Simulation summary

At the rev-vdW-DF2 level, the SiH3SiHSiH3 adsorbate on a tetragonal MoSi2(112) slab with Si termination and a pre-existing I adlayer of 5.6 atoms nm⁻² (1.24 nm² cell) (remark: the surface itself rearranges; the layer rearranges into a higher form than its reference, and a lower one may exist; the search may have missed a lower arrangement of the layer) shows a shortest Si(adsorbate)–Si(surface) bond length of 2.39 Å, a d_max(Si-H) within the adsorbate of 1.51 Å and an adsorbate Si–Si bond length of 2.36 Å.